r²SCAN+U+rVV10 run on triclinic CCl18NaW6 (P1, triclinic) finished: VB effective density of states at 300 K = 3.7e+20 cm⁻³, spacing between the uppermost valence band and the next one of like spin = 0.02 eV, depth of the opposite-spin valence-band top below the VBM = 0.17 eV